First-principles data

ordered Sc0.125Ga0.375Al0.5N (space group R-3m) by PBE => formation energy -0.80 eV/atom
BiSb3Se4Te2, neutral vacant Se site (site 2 of 4) in a sheet, supercell of 20 atoms by rev-vdW-DF2 => theoretical widest gap near the Fermi level 0.486 eV, theoretical gap between filled and empty levels 0.361 eV